Simulation summary

compound; case; functional; remark; result
organosilicate glass (SiCOH) with CH3/Si = 1/3 (Si30C10O55H30 model); reaction Si-CH3 + H2S → Si-SH + CH4 of one molecule with one Si-CH3 bond, at one 1.84 Å bond picked for a low transition state, with the attacked Si bonded to 3 O and 1 C, and the leaving C to 3 H and 1 Si at angles of 109°, 111° and 112° to the bond, before the molecule comes; r2SCAN+rVV10; the glass is a bond-switching model; "Bader charge on the attacked Si atom 3.16 e; Bader effective charge of the departing C atom -0.76 e"
amorphous-phase Si2N2O; reaction Si-O + CH3OH → Si-OCH3 + H-O of one molecule with one Si-O bond, at one 1.64 Å bond picked as typical, with the attacked Si bonded to 1 O and 3 N, and the leaving O to 2 Si at an angle of 128° to the bond, before the molecule comes; r2SCAN+rVV10; a learned potential made the glass; "Bader charge on the attacked Si atom 3.13 e; Bader effective charge of the departing O atom -1.64 e"
amorphous-phase MgSiO3; reaction Si-O + H2 → Si-H + H-O of one molecule with one Si-O bond, at one 1.68 Å bond picked as typical, with the attacked Si bonded to 4 O, and the leaving O to 2 Si and 1 Mg at angles of 90° and 154° to the bond, with the molecule beside it, before it reacts; r2SCAN+rVV10; a learned potential made the glass; "Bader charge on the attacked Si atom 3.23 e; Bader effective charge of the departing O atom -1.66 e; Bader charge of the molecule's attacking hydrogen 0.06 e; transferred-H Bader charge -0.07 e"
densified SiO2 glass; reaction Si-O + HCl → Si-Cl + H-O of one molecule with one Si-O bond, at one 1.64 Å bond picked for a low transition state, with the attacked Si bonded to 4 O, and the leaving O to 2 Si at an angle of 133° to the bond, with the molecule beside it, before it reacts; r2SCAN+rVV10; the glass is a bond-switching model; "Bader charge on the attacked Si atom 3.26 e; Bader effective charge of the departing O atom -1.63 e; Bader charge on the Cl atom of the molecule -0.36 e; transferred-H Bader charge 0.36 e"
SiOₓ glass (x = 1.5, simulated as Si44O66); reaction Si-Si + HCl → Si-Cl + H-Si of one molecule with one Si-Si bond, at one 2.42 Å bond picked for a low product, with the attacked Si bonded to 2 O and 2 Si, and the leaving Si to 2 O and 2 Si at angles of 102°, 111° and 117° to the bond, with the molecule beside it, before it reacts; r2SCAN+rVV10; the glass is a bond-switching model; "Bader charge on the attacked Si atom 1.62 e; Bader effective charge of the departing Si atom 1.70 e; Bader charge on the Cl atom of the molecule -0.43 e; transferred-H Bader charge 0.40 e"
hydrogenated amorphous silicon carbide (a-SiC:H, 42 at.% H, Si40C44H60 cell); reaction Si-Si + H2S → Si-SH + H-Si of one molecule with one Si-Si bond, at one 2.21 Å bond picked for a low transition state, with the attacked Si bonded to 1 H, 2 C and 1 Si, and the leaving Si to 3 C and 1 Si at angles of 88°, 100° and 115° to the bond, with the molecule beside it, before it reacts; r2SCAN+rVV10; the glass is a bond-switching model; "Bader charge on the attacked Si atom 1.69 e; Bader effective charge of the departing Si atom 2.28 e; Bader charge on the S atom of the molecule 0.11 e; transferred-H Bader charge -0.05 e"
SiOₓ glass (x = 1.75, simulated as Si40O70); reaction Si-Si + H2 → Si-H + H-Si of one molecule with one Si-Si bond, at one 2.35 Å bond picked as typical, with the attacked Si bonded to 3 O and 1 Si, and the leaving Si to 3 O and 1 Si at angles of 105°, 112° and 116° to the bond, before the molecule comes; r2SCAN+rVV10; the glass is a bond-switching model; "Bader charge on the attacked Si atom 2.47 e; Bader effective charge of the departing Si atom 2.44 e"
hydrogenated amorphous silicon carbon nitride (SiCN:H) with 21 at.% H (model composition Si46N32C26H28); reaction Si-N + H2 → Si-H + H-N of one molecule with one Si-N bond, at one 1.94 Å bond picked for a low transition state, with the attacked Si bonded to 2 N and 2 C, and the leaving N to 3 Si at angles of 103° and 144° to the bond, in the product; r2SCAN+rVV10; the glass is a bond-switching model; "Bader charge on the attacked Si atom 2.80 e; Bader effective charge of the departing N atom -2.00 e; Bader charge of the molecule's attacking hydrogen -0.64 e; transferred-H Bader charge 0.45 e"